Cu<sub>2</sub>ZnGeTeS<sub>3</sub> [Cm]
functional: r2SCAN meta-GGA
max. phonon frequency: 364 1/cm
frequency of the highest longitudinal optical (LO) mode at the Γ point: 364 1/cm
⟨ω<sub>ph</sub>⟩: 186 1/cm
first-moment Debye temperature: 356 K
largest phonon DOS gap: 30 1/cm
vibrational energy at 0 K: 34.5 meV atom⁻¹

GdMn<sub>3</sub>V<sub>4</sub>O<sub>12</sub> [R-3]
functional: r2SCAN+U
magnetic moment: 1.4 μB per atom

Y<sub>3</sub>ONTe<sub>2</sub> [Pnma]
functional: r2SCAN meta-GGA
remark: without LO-TO splitting
highest Γ-point phonon frequency: 624 1/cm

NiGaCr<sub>4</sub>S<sub>8</sub> [F-43m]
functional: r2SCAN and PBEsol+U
highest infrared-active longitudinal optical mode frequency: 397 1/cm

indium monobismuthide (InBi) [P4/nmm]
functional: r2SCAN meta-GGA
Drude plasma frequency in the a direction: 3.5 eV
c-axis plasma frequency: 2.7 eV

Y<sub>3</sub>NbO<sub>7</sub> [P-1]
functional: r2SCAN meta-GGA
highest infrared-active longitudinal optical mode frequency: 752 1/cm

Mg<sub>2</sub>HgTe<sub>3</sub> [Cc]
functional: r2SCAN+rVV10 and r2SCAN
peak center of the strongest Raman line: 120 1/cm
percent area of the most intense Raman band: 20
absolute Raman efficiency of the dominant peak: 320 ×10⁻⁹ per cm per sr
Raman scattering efficiency integrated over the whole spectrum: 1600 ×10⁻⁹ per cm per sr
average electronic contribution to the dielectric constant: 6.59

AuAsO<sub>3</sub> [C2/m], electrons
functional: HSE06+SOC
Seebeck coefficient at 900 K and a carrier concentration of 1e+18 cm⁻³: -109 uV/K
Seebeck coefficient at 900 K and a carrier concentration of 1e+19 cm⁻³: -184 uV/K
Seebeck coefficient at 900 K and a carrier concentration of 1e+20 cm⁻³: -147 uV/K